Simulation summary

formula, space group, system, method, remark, result
Ruddlesden-Popper Sr₂MnO₄, -, "+2.4% biaxial strain in (100), no Poisson relaxation", SevenNet-l3i5 (machine-learned potential), not the ground state, "energy relative to the unstrained cell 10.44 meV/atom; mean in-plane stress, positive in tension 4.876 GPa"
rhombohedral graphite (carbon), -, "biaxial ε∥ = -0.8%, (0001) plane", rev-vdW-DF2, -, "energy relative to the unstrained cell 4.681 meV/atom; mean in-plane stress, positive in tension -10.34 GPa"
Ti₄SnGeAs₂Te₄, "I4̄2m, #121", at p = 3 GPa, rVV10, without LO-TO splitting, top optical phonon 260 cm⁻¹
NaAgSe, Cmme, -, r2SCAN, doubtful: it relaxed to a cell whose proportions differ from the given one's by over 8%, volume 27.2 Å³ per atom
Zr₂CdC, "P6₃/mmc, #194", -, SevenNet-0 (machine-learned potential), -, bulk modulus 115 GPa
Sr₃Lu₄O₉, "R3, #146", -, mBEEF, -, energy of formation -3.49 eV per atom
TiTa₃Si₂, "Fmm2, #42", -, optB88-vdW, doubtful: it includes the strain energy of another functional's geometry, energy of formation -0.52 eV per atom
hexagonal GST-147, -, +1.5% [112̄0] uniaxial strain, rVV10, -, lowest optical phonon at the zone centre (negative if imaginary) -34.75 cm⁻¹